Simulation summary

formula  symmetry  method  ΔE_mix vs. R3m KHS and R3m CsHS [meV/atom]
Cs1 H2 K1 S2  Pm  r2SCAN+SOC  26.73